DFT results

r²SCAN+rVV10 predicts that KAu2AsP2 (C2/c) has a crystal density of 7.07 g/cc and a cohesive energy of the solid of 3.41 eV per atom.
PBE gives Cr6GeSe (Pm-3) a computed band gap of 0.00 eV.
PBE gives MgTiF6 (Fm-3m) a compression modulus of 76 GPa.
r2SCAN predicts that Ti5CAs3 (P63/mcm) has a heat of formation of -1.01 eV per atom.
PBE gives Mg4N2Te (Fd-3m) a net magnetic moment μ of 0.00 μB/atom.
PBE linear response, mean field predicts that CsFeRuAs2 (P4/nmm) (transition: Néel) has a T_N^MFA (linear response) of 907 K.
rev-vdW-DF2 predicts that Lu4O4TeSe (P-3m1) has a net magnetic moment μ of 0.00 μB/atom.
r2SCAN gives U4ZrTi (Pmmm) a maximum magnetic moment on an individual atom of 0.56 μ_B, a magnetization of 0.00 T, a magnitude of the spin polarization at the Fermi level of 0.0 % and an energy of the lowest non-ferromagnetic order relative to the ferromagnetic state of -5 meV per magnetic atom.
r2SCAN gives EuCr2Si2 (I4/mmm) a crystal density of 5.73 g/cc, an energy relative to competing phases of -4 meV atom⁻¹, a cohesive energy of the solid of 4.09 eV per atom and an electronic DOS g(E_F) of 0.80 per eV per atom.
r2SCAN gives K3ZrBBr10 (R3m) a V/N of 41.2 A^3/atom.
r2SCAN predicts that LiCo2FeS4 (I-4) has a V/N of 18.6 A^3/atom.
r²SCAN+U gives VSiO3 (R-3) a heat of formation of -2.65 eV per atom.
r2SCAN predicts that Sr2As (R-3m) has a crystal density of 3.07 g/cc, a cohesive energy of the solid of 3.20 eV per atom and an electronic DOS g(E_F) of 0.501 per eV per atom.
PBE gives Pd2Sn (Pnma) a crystal density of 10.62 g/cc, an energy relative to competing phases of -8 meV atom⁻¹, a cohesive energy of the solid of 4.06 eV per atom and an electronic DOS g(E_F) of 0.41 per eV per atom. In the lab, it shows a density of 11.08 g/cm³ (paolovite, calculated from cell, X-ray).
HSE06 predicts that Ac2Cu2O5 (Pmmm) has a computed band gap of 2.75 eV.
DD-r²SCANH with spin-orbit coupling gives HeCs2SiF6 (Fm-3m) an offset of the lowest direct gap above the band gap computed with DD-r²SCANH of 0.04 eV.
HSE06 predicts that BeAlB (F-43m) has a computed band gap of 0.24 eV.
r2SCAN gives CaB2 (P6/mmm) a heat of formation of -0.21 eV per atom.
r²SCAN+rVV10, quasi-harmonic to first order predicts that La2ZnO2Cl4 (P-4m2) has a r2SCAN-calculated average linear thermal expansivity at T = 300 K of 13.4 ×10⁻⁶ K⁻¹, a r2SCAN average linear TEC in the range 300–1000 K of 14.1 ×10⁻⁶ K⁻¹, a thermodynamic Gruneisen parameter γ_th at T = 300 K from the r2SCAN meta-GGA of 0.80, a linear thermal expansion coefficient along the a axis at 300 K (r2SCAN) of 14.3 ×10⁻⁶ K⁻¹, a coefficient of thermal expansion α_b in the b direction at 300 K calculated with r2SCAN of 14.3 ×10⁻⁶ K⁻¹ and an α_c (300 K, r²SCAN) of 11.7 ×10⁻⁶ K⁻¹.
r²SCAN+rVV10 gives NaClF2 (R-3m) a computed band gap of 2.70 eV.
r2SCAN predicts that CeNiCu (Pnma) has a crystal density of 8.51 g/cc, an energy relative to competing phases of 58 meV atom⁻¹, a cohesive energy of the solid of 4.39 eV per atom and an electronic DOS g(E_F) of 1.15 per eV per atom.
r2SCAN predicts that K2CoF5 (P4/mmm) has a V/N of 15.9 A^3/atom.
r2SCAN predicts that zavaritskite (BiOF) (P4/nmm) has a r2SCAN electronic dielectric constant of 4.52.
r2SCAN gives Li2Cu2O3 (Immm) a net magnetic moment μ of 0.00 μB/atom.